First-principles data

Formula  Symmetry  Theory  Result
tetragonal Hf₄CoGa  No. 97  r2SCAN  avg. Bader charge (Hf) 0.78 e; avg. Bader charge (Co) -1.50 e; avg. Bader charge (Ga) -1.63 e
tetragonal Zr₂IrPt₃Si₄  No. 115  r2SCAN  formation energy per atom -1.01 eV atom⁻¹
Pa2N2Po  I4/mmm  r2SCAN  Pa 6d PDOS per atom integrated over occupied states 1.9; normalized first moment of the occupied Pa 6d projected density of states about E_F -4.57 eV; Pa 5f PDOS per atom integrated over occupied states 1.7; normalized first moment of the occupied Pa 5f projected density of states about E_F -2.05 eV; N 2p PDOS per atom integrated over occupied states 3.7; normalized first moment of the occupied N 2p projected density of states about E_F -4.50 eV
tetragonal CrFe  No. 129  r2SCAN  interband ε_2 averaged over 800–2500 nm 40